First-principles data

Calculations on trigonal Ag3Al2GaS6 (P31m) with r²SCAN yield a G_Hill of 31.18 GPa, an E_VRH of 82.78 GPa, a formation energy referenced to the P3m1 phases of AgAlS2 and AgGaS2 of 1.703 meV atom⁻¹, a νH of 0.327, a polycrystalline P-wave velocity of 5.037 km s⁻¹ and a shear sound speed (polycrystalline) of 2.552 km s⁻¹. Calculations on hexagonal InLaGa (P-62m) with PET-OMAD-S (machine-learned potential) yield a G_Hill of 24.77 GPa, an E_VRH of 65.41 GPa, a C11 of 85.84 GPa, a C12 of 47.31 GPa, a C13 of 46.82 GPa and a C33 of 92.88 GPa. Calculations on Al2Ga4P5As (P1) with HSE06 yield a G_Hill of 53.32 GPa, an E_VRH of 132.6 GPa, a formation energy referenced to the C2 phases of Ga6P5As and Al6P5As of 3.961 meV atom⁻¹, a νH of 0.243, a calculated Vickers hardness (empirical relation) of 8.051 GPa and a polycrystalline P-wave velocity of 6.485 km s⁻¹. With MACE-MPA-0 (machine-learned potential), we obtain for monoclinic YAgSn2S4 (P2/m) a G_Hill of 20.15 GPa, an E_VRH of 54.45 GPa, a νH of 0.351, a polycrystalline P-wave velocity of 4.201 km s⁻¹, a shear sound speed (polycrystalline) of 2.014 km s⁻¹ and a Debye temperature from elastic constants of 235.4 K. Calculations on monoclinic ordered ZnSnP0.5Sb1.5 (C2) with PET-OMAD-S (machine-learned potential) yield a G_Hill of 22.67 GPa, an E_VRH of 59.07 GPa, a νH of 0.303, a polycrystalline P-wave velocity of 3.790 km s⁻¹, a shear sound speed (polycrystalline) of 2.016 km s⁻¹ and a Debye temperature from elastic constants of 219.7 K. Calculations on BaSrCu2Ge6 (Amm2) with MACE-MPA-0 (machine-learned potential) yield a G_Hill of 20.49 GPa, an E_VRH of 54.53 GPa, a highest zone-center phonon frequency of the computed cell of 181.0 cm⁻¹, a formation energy referenced to the I4mm phases of SrCuGe3 and BaCuGe3 of 0.693 meV atom⁻¹, a νH of 0.331 and a polycrystalline P-wave velocity of 3.643 km s⁻¹. With GGA-PBEsol, we obtain for monoclinic ordered Zn0.5Cd0.5GePAs (C2) a G_Hill of 38.18 GPa, an E_VRH of 97.26 GPa, a highest zone-center phonon frequency of the computed cell of 358.7 cm⁻¹, a formation energy referenced to the C2 phases of CdGePAs and ZnGePAs of 8.323 meV atom⁻¹, a νH of 0.274 and a polycrystalline P-wave velocity of 4.958 km s⁻¹. Calculations on trigonal Ti10Ga6N (P-31m) with PET-OMAD-S (machine-learned potential) yield a G_Hill of 75.30 GPa, an E_VRH of 187.4 GPa, a C11 of 240.3 GPa, a C12 of 78.01 GPa, a C13 of 76.81 GPa and a C33 of 170.8 GPa. Calculations on tetragonal V2Pd5Au (I4/mmm) with SevenNet-0 (machine-learned potential) (remark: not the ground state) yield a G_Hill of 55.93 GPa, an E_VRH of 150.6 GPa, a highest zone-center phonon frequency of the computed cell of 217.1 cm⁻¹, a formation energy referenced to the Pm-3m phases of VPd3 and VAu3 of -9.990 meV atom⁻¹, a νH of 0.346 and a polycrystalline P-wave velocity of 4.590 km s⁻¹. Calculations on rhombohedral Cs2K2CdAs2 (R-3m) with SevenNet-l3i5 (machine-learned potential) yield a G_Hill of 4.96 GPa, an E_VRH of 13.18 GPa, a C11 of 19.05 GPa, a C12 of 8.07 GPa, a C13 of 9.38 GPa and a C33 of 24.25 GPa. With PET-OMAD-S+D3(BJ) (machine-learned potential), we obtain for monoclinic Sb4Sc3BiSe6Te6 (Pm) a G_Hill of 27.29 GPa, an E_VRH of 69.10 GPa, a highest zone-center phonon frequency of the computed cell of 258.7 cm⁻¹, a formation energy referenced to the R3m phases of Sb2Sc2Se3Te3 and Sb2Bi2Se3Te3 of 17.82 meV atom⁻¹ and a νH of 0.266. With MACE-MPA-0 (machine-learned potential), we obtain for inverse Heusler Mn2FeAl (F-43m) a G_Hill of 64.99 GPa, an E_VRH of 166.6 GPa, a C11 of 166.6 GPa, a C12 of 107.5 GPa, a C44 of 109.3 GPa and a νH of 0.282. Calculations on rhombohedral Ni3Zn3Ga (R-3m) with MACE-MPA-0 (machine-learned potential) yield a G_Hill of 44.68 GPa, an E_VRH of 119.2 GPa, a C11 of 214.5 GPa, a C12 of 90.62 GPa, a C13 of 61.91 GPa and a C33 of 220.6 GPa. Calculations on Ag2ZnCoTeO6 (C2) with MACE-MPA-0 (machine-learned potential) yield a G_Hill of 21.37 GPa, an E_VRH of 58.10 GPa, a highest zone-center phonon frequency of the computed cell of 606.4 cm⁻¹, a formation energy referenced to the C2/m phases of Ag2Zn2TeO6 and Ag2Co2TeO6 of 8.094 meV atom⁻¹, a νH of 0.359 and a polycrystalline P-wave velocity of 4.107 km s⁻¹. With SevenNet-l3i5 (machine-learned potential), we obtain for hexagonal Zn4Al3 (P6_3/m) a G_Hill of 11.17 GPa, an E_VRH of 31.84 GPa, a C11 of 104.8 GPa, a C12 of 77.76 GPa, a C13 of 63.05 GPa and a C33 of 67.29 GPa. Calculations on monoclinic Na5AuBr3Cl (Cm) with PET-MAD-S 1.6 (machine-learned potential) yield a G_Hill of 12.45 GPa, an E_VRH of 31.43 GPa, a highest zone-center phonon frequency of the computed cell of 185.7 cm⁻¹, a formation energy referenced to the C2/m phases of Na5AuCl4 and Na5AuBr4 of 2.840 meV atom⁻¹, a νH of 0.262 and a polycrystalline P-wave velocity of 3.175 km s⁻¹. With MACE-MPA-0 (machine-learned potential), we obtain for monoclinic Sr4CrFeO6 (C2/m) (remark: not the ground state) a G_Hill of 46.60 GPa, an E_VRH of 117.4 GPa, a highest zone-center phonon frequency of the computed cell of 457.8 cm⁻¹, a νH of 0.260, a polycrystalline P-wave velocity of 5.411 km s⁻¹ and a shear sound speed (polycrystalline) of 3.082 km s⁻¹. With PET-OMAD-S (machine-learned potential), we obtain for In6N2AsPSb2 (Cm) a G_Hill of 16.72 GPa, an E_VRH of 45.84 GPa, a highest zone-center phonon frequency of the computed cell of 472.8 cm⁻¹, a formation energy referenced to the P3m1 phases of In3NAsSb and In3NPSb of 0.404 meV atom⁻¹, a νH of 0.371 and a polycrystalline P-wave velocity of 3.708 km s⁻¹. Calculations on monoclinic BaP3 (C2/m) with HSE06 yield a G_Hill of 25.46 GPa, an E_VRH of 64.24 GPa, a νH of 0.262, a polycrystalline P-wave velocity of 4.513 km s⁻¹, a shear sound speed (polycrystalline) of 2.564 km s⁻¹ and a Debye temperature from elastic constants of 291.5 K. With PET-OMAD-S (machine-learned potential), we obtain for orthorhombic CuAgIn2Sn2Se8 (Imm2) a G_Hill of 19.29 GPa, an E_VRH of 52.34 GPa, a highest zone-center phonon frequency of the computed cell of 225.3 cm⁻¹, a formation energy referenced to the Imma phases of CuInSnSe4 and AgInSnSe4 of 6.909 meV atom⁻¹, a νH of 0.357 and a polycrystalline P-wave velocity of 3.761 km s⁻¹. With MACE-MPA-0 (machine-learned potential), we obtain for monoclinic KRbSnI6 (Pc) a G_Hill of 2.13 GPa, an E_VRH of 5.89 GPa, a highest zone-center phonon frequency of the computed cell of 144.5 cm⁻¹, a formation energy referenced to the P21/c phases of K2SnI6 and Rb2SnI6 of 0.788 meV atom⁻¹, a νH of 0.383 and a polycrystalline P-wave velocity of 1.660 km s⁻¹. Calculations on tetragonal LiAg3Cl4 (I-42m) with PET-OMAD-S (machine-learned potential) yield a G_Hill of 3.19 GPa, an E_VRH of 9.26 GPa, a C11 of 36.11 GPa, a C12 of 32.23 GPa, a C13 of 31.09 GPa and a C33 of 34.74 GPa. With GGA-PBEsol, we obtain for monoclinic Sr2ZnNBi (P2_1/m) a G_Hill of 28.40 GPa, an E_VRH of 70.61 GPa, a νH of 0.243, a polycrystalline P-wave velocity of 3.695 km s⁻¹, a shear sound speed (polycrystalline) of 2.152 km s⁻¹ and a Debye temperature from elastic constants of 242.7 K. Calculations on tetragonal AgCuAl2Te4 (I-42m) with MACE-MPA-0 (machine-learned potential) yield a G_Hill of 17.05 GPa, an E_VRH of 45.21 GPa, a C11 of 55.69 GPa, a C12 of 37.43 GPa, a C13 of 35.41 GPa and a C33 of 62.43 GPa.